Computed values

r²SCAN run on amorphous indium gallium zinc oxide with an atomic ratio of In:Ga:Zn = 3:1:2, Zn atom (bonded to 4 O; 1.97 Å from the defect) at an O vacancy (charge +2; the missing O was bonded to 1 In, 1 Ga and 2 Zn; nearest metals Zn at 2.0 Å, Zn at 2.3 Å, In at 2.6 Å, Ga at 2.6 Å and In at 3.3 Å) (remark: not checked against measurements; a learned potential made the glass; without the cell's charged background, about 0.2 eV higher per unit of positive charge; with the core hole its sign may differ) finished: initial-state Zn 1s binding-energy shift (relative to its element's mean in the defect-free film) = 0.25 eV, initial-state Zn 1s binding-energy shift (relative to the same atom without the defect) = -0.11 eV
r²SCAN run on underdense amorphous InGaZnO4 of density 5.53 g/cm³, Zn atom (bonded to 4 O; 3.85 Å from the defect) at interstitial H (charge -1; as H on metal; nearest metals Zn at 1.6 Å, In at 2.0 Å, Zn at 3.2 Å, Zn at 3.3 Å and In at 3.7 Å) (remark: not checked against measurements; a learned potential made the glass; usually not the lowest form at this charge; without the cell's charged background, about 0.2 eV higher per unit of positive charge; with the core hole its sign may differ) finished: initial-state Zn 1s binding-energy shift (relative to its element's mean in the defect-free film) = -0.20 eV, initial-state Zn 1s binding-energy shift (relative to the same atom without the defect) = -0.15 eV
r²SCAN run on amorphous In-Zn oxide (In:Zn = 1:5), Zn atom (bonded to 4 O; 2.42 Å from the defect) at interstitial H (charge -1; as H on metal; nearest metals Zn at 1.6 Å, Zn at 1.9 Å, Zn at 2.4 Å, Zn at 2.4 Å and Zn at 2.9 Å) (remark: not checked against measurements; a learned potential made the glass; usually not the lowest form at this charge; without the cell's charged background, about 0.2 eV higher per unit of positive charge; with the core hole its sign may differ) finished: initial-state Zn 1s binding-energy shift (relative to its element's mean in the defect-free film) = -0.25 eV, initial-state Zn 1s binding-energy shift (relative to the same atom without the defect) = 0.05 eV
r²SCAN run on amorphous indium gallium zinc oxide with an atomic ratio of In:Ga:Zn = 1:2:1, Zn atom (bonded to 4 O; 2.92 Å from the defect) at an O vacancy (charge +2; the missing O was bonded to 1 Ga and 3 Zn; nearest metals Zn at 2.2 Å, Zn at 2.4 Å, Ga at 2.7 Å, Zn at 2.9 Å and In at 3.5 Å) (remark: not checked against measurements; a learned potential made the glass; without the cell's charged background, about 0.2 eV higher per unit of positive charge; with the core hole its sign may differ) finished: initial-state Zn 1s binding-energy shift (relative to its element's mean in the defect-free film) = 0.37 eV, initial-state Zn 1s binding-energy shift (relative to the same atom without the defect) = 0.61 eV
r²SCAN run on amorphous In-Ga-Zn oxide (In:Ga:Zn = 2:1:1), Zn atom (neighbours O at 1.89, 2.11, 2.15 and 2.15 Å; H at 1.85 Å; nearest metal Ga at 2.89 Å; 1.85 Å from the defect) at an O vacancy holding two H (charge +2; as one H on metal and a hydroxyl; the missing O was bonded to 2 In and 2 Zn; nearest metals Zn at 1.9 Å, In at 2.2 Å, In at 2.2 Å, Zn at 2.6 Å and Zn at 3.5 Å) (remark: not checked against measurements; a learned potential made the glass; without the cell's charged background, about 0.2 eV higher per unit of positive charge; with the core hole its sign may differ) finished: initial-state Zn 1s binding-energy shift (relative to its element's mean in the defect-free film) = 0.64 eV, initial-state Zn 1s binding-energy shift (relative to the same atom without the defect) = 0.75 eV
r²SCAN run on amorphous In-Zn oxide (In:Zn = 1:3), Zn atom (with a share of the trapped electrons; neighbours O at 1.94, 2.03 and 2.13 Å; nearest metal Zn at 2.40 Å; 3.83 Å from the defect) at an O vacancy holding one H (charge -1; as H on metal; the missing O was bonded to 2 In and 2 Zn; nearest metals Zn at 1.8 Å, In at 2.0 Å, In at 2.3 Å, Zn at 2.4 Å and Zn at 3.3 Å) (remark: not checked against measurements; a learned potential made the glass; it may ionize in a larger cell; metals trap two of the electrons, and in HSE06 such forms are almost never as stable as charge +1; without the cell's charged background, about 0.2 eV higher per unit of positive charge; with the core hole its sign may differ) finished: initial-state Zn 1s binding-energy shift (relative to its element's mean in the defect-free film) = 0.34 eV, initial-state Zn 1s binding-energy shift (relative to the same atom without the defect) = 0.31 eV
r²SCAN run on amorphous indium gallium zinc oxide with an atomic ratio of In:Ga:Zn = 1:1:4, Zn atom (bonded to 3 O and 1 H; to 4 O without the defect; 1.71 Å from the defect) at an O vacancy holding two H (charge 0; as two H on metals; the missing O was bonded to 1 Ga and 2 Zn; nearest metals Zn at 1.8 Å, Zn at 1.9 Å, Ga at 2.4 Å, Zn at 3.3 Å and Ga at 3.3 Å) (remark: not checked against measurements; a learned potential made the glass; with the core hole its sign may differ) finished: initial-state Zn 1s binding-energy shift (relative to its element's mean in the defect-free film) = 0.65 eV, initial-state Zn 1s binding-energy shift (relative to the same atom without the defect) = 0.74 eV
r²SCAN run on gallium zinc oxide (amorphous, 1 Ga per 1 Zn), Zn atom (bonded to 3 O and 1 H; to 4 O without the defect; 1.83 Å from the defect) at an O vacancy holding one H (charge +1; as H on metal; the missing O was bonded to 2 Ga and 2 Zn; nearest metals Ga at 1.8 Å, Zn at 2.0 Å, Ga at 2.5 Å, Zn at 2.7 Å and Zn at 2.9 Å) (remark: not checked against measurements; a learned potential made the glass; without the cell's charged background, about 0.2 eV higher per unit of positive charge; with the core hole its sign may differ) finished: initial-state Zn 1s binding-energy shift (relative to its element's mean in the defect-free film) = 0.43 eV, initial-state Zn 1s binding-energy shift (relative to the same atom without the defect) = 0.56 eV
r²SCAN run on amorphous indium gallium zinc oxide with an atomic ratio of In:Ga:Zn = 5:1:3, Zn atom (bonded to 5 O; 3.55 Å from the defect) at an O vacancy (charge 0; the missing O was bonded to 2 In, 1 Ga and 1 Zn; nearest metals Ga at 1.7 Å, Zn at 1.7 Å, In at 2.5 Å, In at 3.0 Å and Ga at 3.5 Å) (remark: not checked against measurements; a learned potential made the glass; with the core hole its sign may differ) finished: initial-state Zn 1s binding-energy shift (relative to its element's mean in the defect-free film) = -0.20 eV, initial-state Zn 1s binding-energy shift (relative to the same atom without the defect) = -0.23 eV
r²SCAN run on amorphous indium gallium zinc oxide with an atomic ratio of In:Ga:Zn = 2:1:3, Zn atom (bonded to 2 O; to 3 O without the defect; 2.26 Å from the defect) at an O vacancy (charge 0; the missing O was bonded to 1 In and 2 Zn; nearest metals In at 1.2 Å, Zn at 2.3 Å, Zn at 2.4 Å, In at 3.0 Å and Zn at 3.1 Å) (remark: not checked against measurements; a learned potential made the glass; includes a lasting rearrangement of the glass; with the core hole its sign may differ) finished: initial-state Zn 1s binding-energy shift (relative to its element's mean in the defect-free film) = 1.43 eV, initial-state Zn 1s binding-energy shift (relative to the same atom without the defect) = 0.18 eV
r²SCAN run on gallium zinc oxide (amorphous, 1 Ga per 5 Zn), Zn atom (bonded to 3 O; 3.76 Å from the defect) at interstitial H (charge +1; as a hydroxyl; nearest metals Ga at 2.3 Å, Zn at 2.6 Å, Ga at 2.7 Å, Zn at 2.9 Å and Zn at 3.1 Å) (remark: not checked against measurements; a learned potential made the glass; without the cell's charged background, about 0.2 eV higher per unit of positive charge; with the core hole its sign may differ) finished: initial-state Zn 1s binding-energy shift (relative to its element's mean in the defect-free film) = 1.24 eV, initial-state Zn 1s binding-energy shift (relative to the same atom without the defect) = 0.00 eV
r²SCAN run on indium zinc oxide (amorphous, 2 In per 1 Zn), Zn atom (bonded to 4 O; 3.98 Å from the defect) at an O vacancy (charge +2; the missing O was bonded to 3 In and 1 Zn; nearest metals In at 2.1 Å, In at 2.2 Å, Zn at 2.3 Å, In at 2.7 Å and Zn at 3.2 Å) (remark: not checked against measurements; a learned potential made the glass; includes a lasting rearrangement of the glass; without the cell's charged background, about 0.2 eV higher per unit of positive charge; with the core hole its sign may differ) finished: initial-state Zn 1s binding-energy shift (relative to its element's mean in the defect-free film) = -0.01 eV, initial-state Zn 1s binding-energy shift (relative to the same atom without the defect) = 0.08 eV